Simulation summary

Calculations on a neutral native O interstitial in CaGa2As2O7 (R32, #155) (relative to the pure elements, supercell of 36 atoms) with BEEF-vdW (remark: doubtful: it includes the strain energy of another functional's geometry) yield a formation energy of -0.82 eV.
Calculations on a neutral vacant Mg site in MgGa5 (C2/m, #12) (in the magnesium-rich limit, using a cell of 36 atoms) with r2SCAN meta-GGA (remark: doubtful) yield a formation energy of 0.55 eV.
With HSE12, we obtain for the Sc3NO3 (010) surface (P21/m, #11) (7.8 Å thick film) an electron affinity of 2.18 eV.
With DFT (PBEsol), we obtain for a neutral Sn vacancy in Ti6PtSn (Pm-3) (32-atom cell, from the pure elements) a formation energy of 4.20 eV.